DFT results

At the TASK level, the F-decorated V_N near the interface of h-BN on 1L MoS₂ (1.8 Å into the h-BN from interface 1) (remark: one site in one model; includes a wider rearrangement of the stack; its depth differs with its charge; the same calculation in HSE06 missed its lab check) shows a transition level above valence band of monolayer MoS2 (+2/0) of 1.18 eV.

At the TASK level, near-interface V_O, amorphous SiO₂ on 1L MoS₂ (6.5 Å deep in the a-SiO₂ layer measured from interface 2, bonded to 2 Si) (remark: one site in one model; one charge is only metastable; a nearby site is lower; a lower state of another sort isn't counted; not converged with the cell's size; the same calculation in HSE06 missed its lab check) shows a transition level above valence band of monolayer MoS2 (+1/0) of -1.99 eV.

According to HSE06+D3(BJ), near-interface V_S, amorphous HfO₂ on 1L MoS₂ (1.5 Å into monolayer MoS₂ from interface 1, site bonded to 3 Mo) (remark: one site in one model; this method missed its lab check) has a transition level above valence band of monolayer MoS2 (+1/0) of 0.19 eV, a transition level below conduction band of monolayer MoS2 (+1/0) of 1.93 eV, a transition level above valence band of amorphous HfO2 (+1/0) of 1.01 eV and a transition level below conduction band of amorphous HfO2 (+1/0) of 4.54 eV.